Interstitial Cl in IrO2 in P42/mnm (another low site, Cl takes a site of O and pushes that atom out, Cl next to 3 Ir and 5 O, host O displaced off the lattice sites, 0.38 Å from the nearest ideal O site) was studied in r²SCAN, where its vibrational energy ħω of Cl in the fixed host (lowest of three modes) equals 26 meV, its vibrational energy ħω of Cl in the fixed host (middle of three modes) equals 54 meV and its vibrational energy ħω of Cl in the fixed host (highest of three modes) equals 64 meV.